Computed values

Mn migration in bulk fcc Ir was studied in DFT (PBEsol) (remark: the same calculation in r2SCAN missed its lab check), where its migration barrier of the pair of substitutional Mn and a vacancy on Ir sites equals 2.64 eV.